Computed values

Within LAK + Boltzmann transport, Pd/Si-terminated Fe2P-type Pd2Si(10-10) with a flat, clean surface (smallest surface unit cell) (remark: the same calculation in r2SCAN missed its lab check on pure metals) is found to have a surface diffuseness 1 − p (0 = fully specular) of 0.399, a one surface's contribution to (ρ − ρ0)d in a thick film, averaged over all current directions of 12.07 μΩ cm nm, a (ρ − ρ_bulk)·d per surface of a thick film, current parallel to [0001] of 5.30 μΩ cm nm, a (ρ − ρ_bulk)·d per surface of a thick film, current parallel to [1-210] of 18.88 μΩ cm nm, a drift-momentum loss fraction 1 − p on electron scattering, as calculated before relaxation (specular = 0) of 0.393 and a dρ/d(1/t) per surface in the thick-film limit for specularity parameter p = 0 of 30.28 μΩ cm nm. Within transition-state theory on optB88-vdW//r²SCAN+rVV10, the reaction Ru(EtCp)2 → C14H17Ru* + H* (by C-H scission; Ru(EtCp)2 = bis(ethylcyclopentadienyl)ruthenium) at a full inhibitor layer of acetylacetone (enol) (bound by Hacac → C5H7O2* + ½ H2; 3.3 per nm²) on bare Mo(110) slab (in-plane cell area 1.54 nm², pressure of the gas 10 Pa) (remark: not checked against measurements; assumes that the H is carried off; with estimated vibrations) is found to have a log10 of the net rate per site in s⁻¹ at 150 °C, ignoring competing reactions of -21.2, a log10 of the net rate per site in s⁻¹ at 250 °C, ignoring competing reactions of -17.4 and a log10 of the net rate per site in s⁻¹ at 350 °C, ignoring competing reactions of -14.8. Within LAK on r²SCAN geometries, a Zn atom (neighbours O at 1.87, 1.96 and 1.98 Å; nearest metal Ga at 2.78 Å; 1.92 Å from the defect) at an O vacancy (charge +1; the missing O was bonded to 2 In and 1 Zn; nearest metals Zn at 1.9 Å, In at 2.0 Å, In at 2.0 Å, Ga at 3.3 Å and Zn at 3.6 Å) in amorphous InGaZnO4 (cooled at 3 K/ps) (remark: a learned potential made the glass; this form is never the stable one in HSE06) is found to have an integrated s spin density within the atom's PAW sphere of 0.014 electrons, an atomic p spin population (PAW sphere) of 0.021 electrons and an on-site d spin population (PAW sphere) of 0.013 electrons. polar orthorhombic ZrO2 with Si substituting for 6.25% of the cations ((111)-oriented film at -1% epitaxial strain, biaxial, one Zr30Si2O64 special quasirandom structure, uniform switching in which polar layers become spacers and vice versa) was studied in r²SCAN+rVV10 (remark: not checked against measurements), where its energy difference between the reversed and initial states at fixed dopant positions equals -0.1 meV per formula unit, its half the switched polarization along c equals 40.7 μC cm⁻² and its out-of-plane Ps equals 24.1 μC cm⁻². Within ωB97M-V/SMD//B3LYP-D4 with no outer waters, [MnCl(OH)(H2O)4]⁰(aq) (high-spin octahedral, S = 5/2) (remark: a structure keeps a stray imaginary mode) is found to have a Wiberg bond order of the Mn–Cl bond of 0.31, a Mn–OH Wiberg bond index of 0.25, a lowest Mn–OH2 Wiberg bond index of 0.10 and a maximum manganese–water bond order (Wiberg) of 0.13. Y-doped layered hexagonal GaN (33.3% of cation sites, layers held flat) (in-plane lattice fixed to that of wurtzite (0001) at +1% biaxial strain, one Ga32Y16N48 special quasirandom structure) was studied in r²SCAN (remark: not checked against measurements), where its a-axis lattice parameter equals 3.439 Å and its c-axis lattice parameter equals 5.118 Å. Within binary-encounter-Bethe (BEB) theory on Hartree-Fock orbitals with an ωB97M-V threshold, gaseous SiMe(NMe2)2 (name: bis(dimethylamido)(methyl)silicon) (remark: not checked against measurements) is found to have a total ionisation cross section σ_ion for 50 eV electrons of 20.5 Å², a total ionisation cross section σ_ion for 70 eV electrons of 21.6 Å², a total ionisation cross section σ_ion for 100 eV electrons of 21.0 Å², a total ionisation cross section σ_ion for 200 eV electrons of 16.6 Å², a total ionisation cross section σ_ion for 500 eV electrons of 9.66 Å² and a total ionisation cross section σ_ion for 1000 eV electrons of 5.83 Å². Within rev-vdW-DF2, cyclo[C(CH3)CH2CH2CHCH] adsorbed on Sc/Si-terminated ScSi(010) (axes c < a < b) (remark: the program warned about an electronic state) is found to have a net atoms-in-molecules (AIM) charge of the adsorbate of -0.71 e, a Δφ on adsorption at 1.16 nm² per adsorbate of -0.06 eV and a harmonic ν_max of the adsorbate of 3018 cm-1. an O vacancy in amorphous In-Zn oxide (In:Zn = 1:3) (153-atom sample no. 4, Fermi level at the conduction band minimum, against ½O2) was studied in HSE06 (remark: a learned potential made the glass; not checked against measurements), where its E_f + Em (lowest formation energy, long-range migration barrier), q = +2 equals 3.25 eV. Within HSE06 on r²SCAN geometries, an O atom (bonded to 2 In and 1 Zn; 3.38 Å from the defect) at interstitial H (charge -1; as a hydroxyl; nearest metals In at 2.5 Å, In at 2.6 Å, In at 2.6 Å, In at 2.7 Å and Zn at 3.4 Å) in amorphous In-Ga-Zn oxide (In:Ga:Zn = 5:1:3) (remark: such values missed their lab check; a learned potential made the glass; it may ionize in a larger cell; metals trap two of the electrons, and in HSE06 such forms are almost never as stable as charge +1; includes a lasting rearrangement of the glass) is found to have a NQCC C_Q for ¹⁷O of 6.24 MHz. aqueous [Co(C3H5NO2S)(H2O)3] (octahedral, quartet, ligand bound by 1 amine N, 1 carboxyl O and 1 thiol S; ligand, in any protonation state: L-cysteinate) was studied in ωB97M-V/SMD//B3LYP-D4 with no outer waters, where its E_HOMO equals -7.823 eV, its E(LUMO) (may correspond to a diffuse state) equals 0.570 eV, its implicit solvation energy equals -233.9 kJ/mol and its electric dipole moment equals 20.52 D. Interstitial Os in diamond cubic silicon (No. 227) (charge -1, spin 1/2, about D2d symmetry, nucleus: Si with 4 Si at 2.30 to 2.39 Å and 1 Os at 2.46 Å, 2.46 Å from the atom with the most spin, mean of 4 alike) was studied in HSE06 (remark: the isotropic part lacks core polarization), where its weakest principal silicon-29 hyperfine coupling equals -1.38 MHz, its intermediate-magnitude principal value of the ²⁹Si hyperfine tensor equals -3.08 MHz and its ²⁹Si principal hyperfine coupling constant of largest magnitude equals -31.6 MHz. Within ωB97M-V//ωB97X-D3(BJ), gas-phase F⁻ elimination from SnF4(OH2)⁻ (a complex of weakly interacting fragments) to form SnF3(OH2) (remark: not checked against measurements) is found to have a fragmentation energy at 0 K of 3.60 eV. O vacancy in the vicinity of the a-SiO2/a-Hf0.5Zr0.5O2 interface (d = 3.1 Å from interface 1 into a-SiO2, local coordination 2 × Si, EF = EV (a-Hf0.5Zr0.5O2), μ ref. O2 molecule) was studied in HSE06 (remark: one site in one model; not converged with the cell's size; not checked against measurements), where its formation energy of the defect with charge q = +2 equals 0.25 eV. Ag cluster with 4 atoms on Ir(111) (most stable configuration found, no reaction with the surface) was studied in RPBE (remark: the same calculation in r2SCAN+rVV10 missed its lab check), where its energy per atom to break the cluster up completely into isolated adatoms on the surface equals 0.03 eV, its energy to remove one atom from the cluster as an isolated adatom equals 0.03 eV, its E/atom above the bulk metal equals -0.06 eV, its average binding energy per atom of the supported cluster, free-atom reference (positive = bound) equals 2.07 eV and its binding energy relative to separate adsorbed clusters of 2 and 2 atoms (positive if bound) equals 0.11 eV. The reaction [C8H20NSi]* + HfCp(NMe2)3 → NMe2* + [C8H20NSi]Hf(C5H5)(NMe2)2* (HfCp(NMe2)3 = (cyclopentadienyl)tris(dimethylamido)hafnium) at a full inhibitor layer of butyl(dimethylamino)dimethylsilane (bound by SiMe2(nBu)(NMe2) → SiC8H20N* + ½ H2; 1.3 per nm²), less one molecule per cell, on bare Cu(111) slab (in-plane cell area 1.48 nm², pressure of the gas 10 Pa) was studied in transition-state theory on rev-vdW-DF2//r²SCAN+rVV10 (remark: not checked against measurements; from a constrained structure, not a true saddle; with estimated vibrations), where its log10 of the forward rate constant from the adsorbed state (s⁻¹) at 250 °C equals -12.9. The reaction O-H* + MoCl5 → O-MoCl4* + HCl at a full inhibitor layer of ethanol (bound by EtOH + OH* → C2H5O* + H2O; 5.6 per nm²), less one molecule per cell, on OH-covered Cu2O(100) (5.6 bridging OH per nm²), a model for native Cu oxide (in-plane cell area 1.43 nm², pressure of the gas 10 Pa) was studied in transition-state theory on r²SCAN+rVV10 (remark: not checked against measurements; an unconfirmed saddle; the separated products may be too high; with estimated vibrations), where its log10 of the net rate per site in s⁻¹ at 250 °C, ignoring competing reactions equals 3.9, its log10 of the net rate per site in s⁻¹ at 400 °C, ignoring competing reactions equals 4.1 and its log10 of the net rate per site in s⁻¹ at 550 °C, ignoring competing reactions equals 4.0. Within HSE06 ΔSCF on r²SCAN+rVV10 geometries, a surface Hf atom (bonded to 5 F and 3 O; 2.0 Å below the adsorbate-free surface's top heavy atom) beside intact adsorbed acetylacetone (enol) on fluorinated (-111) surface of monoclinic HfO2 with 18.3 F atoms per nm² (areal coverage of 0.76 per square nanometer) (remark: its lab check passed, but had no case like this; the surface is metastable, as it has a lower form; its calibration, in a metal, may not carry over; a bond of the surface opens; less sure for a transition metal in a compound) is found to have a Hf 4f7/2 core-electron binding energy (CEBE) from the adsorbate-free substrate's vacuum level on a scale anchored to one measured line of 24.85 eV. The reaction HfCl4 → HfCl3* + Cl* (dissociative adsorption) on unpassivated InP(110) surface (in-plane supercell area 1.47 nm²) was studied in rev-vdW-DF2//r²SCAN+rVV10 (remark: not checked against measurements), where its adsorption energy prior to reaction, negative for binding equals -1.20 eV and its energy of the product relative to the separated reactants equals -0.82 eV. Within CCSD(T)//ωB97X-D3(BJ), dissociative electron attachment to gas-phase TaF(NH2) yielding F⁻ and Ta(NH2) (remark: not checked against measurements; a ground state's spin is unsure) is found to have a thermodynamic threshold energy at 0 K of 3.18 eV. the reaction Mo(CO)6* → Mo(CO)5* + CO* on Si-terminated tetragonal MoSi2(112) precovered with 2.4 Cl per nm² (slab cell with a surface area of 1.65 nm²) was studied in harmonic transition-state theory on rev-vdW-DF2 (remark: this method missed its lab check on clean surfaces' barriers), where its 200 °C forward rate constant, log10(k/s⁻¹) equals 4.2, its 300 °C forward rate constant, log10(k/s⁻¹) equals 5.3, its 400 °C forward rate constant, log10(k/s⁻¹) equals 6.0, its log10(k_rev/s⁻¹) at 300 °C, per site at unit coverages equals 0.2 and its log10 of the reactive uptake coefficient at 300 °C, excluding site blocking by the layer equals -7.5. C on O's site next to C on O's site in bixbyite In2O3 (Ia-3) (charge +4, C1 symmetry, local vibrational mode: the 3rd highest of 6 found about its light atoms) was studied in RPBE at r²SCAN's lattice (remark: its lab check passed, but had no case like this; further local modes may be missing), where its harm. freq. equals 961 cm-1. the gas-phase reaction Rh(EtCp)(chd) + NH3 → Rh(NH2)(chd) + EtCpH (chd: 1,3-cyclohexadiene) was studied in r²SCAN-D4//PBE0-D3(BJ) (remark: not checked against measurements; the saddle lies below the separated products; the barrier from the reactants' complex may be much higher), where its ΔH^‡ at 298 K for one step, referenced to isolated reactants equals 139.0 kJ/mol. The etch step (*N)2(*NH)Si(OH) + HF(g) → (*N)2(*NH)SiF + H2O(g) (HF replacing OH, with a neighbouring group of the surface as the proton's relay) on β-Si3N4(0001) with 6.0 OH and 6.0 NH per nm² (1.50 nm² cell) was studied in r²SCAN+rVV10 (remark: the saddle covers only a later part of the step; the surface is metastable, as it has a lower form; charges from the smooth valence density), where its Bader charge of the reacting Si atom at the transition state equals 3.12 e, its Bader charge of the reacting N atom at the transition state equals -1.92 e, its Bader charge of the reacting O atom at the transition state equals -1.38 e and its Bader charge of the reacting F atom at the transition state equals -0.86 e.